First-principles data

- orthorhombic Al12 Ni1 Ru1 [No. 38], neutral H interstitial defect (H<sub>i</sub>), 28-atom simulation cell, with respect to the elemental phases: DFT (r2SCAN) defect formation energy 0.8 eV
- La2Ag3Zn4In [P-4m2], neutral La-on-Zn antisite (site 1 of 3), 30-atom cell, from the pure elements: MACE-MPA-0 (machine-learned potential) defect formation energy 0.9 eV
- La2Pd4GeAs3 [P-4m2], neutral Pd vacancy (site 3 of 3), 30-atom cell, from the pure elements: N12 (remark: doubtful: it includes the strain energy of another functional's geometry) defect formation energy 1.7 eV
- GdTlS2 [R-3m], neutral Cu interstitial, 28-atom cell, from the pure elements: MACE-MPA-0 (machine-learned potential) defect formation energy 1.1 eV
- cubic Al1 Ir1 Li1 Ta1 [No. 216], neutral Ta vacancy (V<sub>Ta</sub>), 32-atom simulation cell, with respect to the elemental phases: hybrid DFT (HSE06) (remark: doubtful: it includes the strain energy of another functional's geometry) defect formation energy 3.7 eV
- monoclinic ordered Zr<sub>0.5</sub>Ti<sub>0.5</sub>Ge<sub>2</sub>O<sub>6</sub> [No. 5], neutral Li interstitial defect (Li<sub>i</sub>), 36-atom simulation cell, with respect to the elemental phases: DFT-PBEsol defect formation energy -1.4 eV
- monoclinic Ni1 Sb4 Sn1 Ti10 [No. 5], neutral Ni-on-Ti antisite (Ni<sub>Ti</sub>) (15-fold site), 32-atom simulation cell, with respect to the elemental phases: optPBE-vdW (remark: doubtful: it includes the strain energy of another functional's geometry) defect formation energy 0.8 eV
- In7NAs6 [R3m], neutral In vacancy (site 2 of 7), 42-atom cell, from the pure elements: r2SCAN+D3(BJ) (remark: doubtful: it includes the strain energy of another functional's geometry) defect formation energy 2.3 eV
- In2GaAl2As5 [Imm2], neutral Al-on-In antisite (site 1 of 2), 30-atom cell, from the pure elements: MACE-MPA-0+D3(BJ) (machine-learned potential) defect formation energy -0.5 eV
- SrPdF6 [R-3], neutral H interstitial, 32-atom cell, from the pure elements: r2SCAN+D3(BJ)-ATM (remark: doubtful: it includes the strain energy of another functional's geometry) defect formation energy -1.1 eV
- TiCl3 [C2/c], neutral Cl vacancy (site 3 of 3), 32-atom cell, Ti-rich: rMS-RPBEl (remark: doubtful: it includes the strain energy of another functional's geometry) defect formation energy 0.4 eV
- tetragonal Cu3 Ta1 [No. 123], neutral Cu vacancy (V<sub>Cu</sub>) (8-fold site), Cu-rich limit, 32-atom supercell: r2SCAN+D3(BJ)-ATM+SOC defect formation energy 1.1 eV
- PdSnS4 [C2/m], neutral S-on-Sn antisite, 36-atom cell, from the pure elements: optB88-vdW (remark: doubtful: it includes the strain energy of another functional's geometry) defect formation energy 2.1 eV
- hexagonal Bi1 F1 S1 [No. 186], neutral F vacancy (V<sub>F</sub>), 24-atom simulation cell, with respect to the elemental phases: AM05 (remark: doubtful: it includes the strain energy of another functional's geometry) defect formation energy 4.0 eV
- orthorhombic ordered Si<sub>0.5</sub>Ge<sub>0.25</sub>Sn<sub>0.25</sub> [No. 44], neutral Ge vacancy (V<sub>Ge</sub>), 32-atom simulation cell, with respect to the elemental phases: DFT (LDA) (remark: doubtful: it includes the strain energy of another functional's geometry) defect formation energy 3.0 eV
- triclinic Ba5 Ca4 Sr4 [No. 2], neutral Ba self-interstitial (Ba<sub>i</sub>), 26-atom simulation cell, with respect to the elemental phases: DFT-PBEsol (remark: doubtful: the cells may differ in a second way, such as a distortion that only some of them made, so their differences needn't come from the stated change) defect formation energy 0.6 eV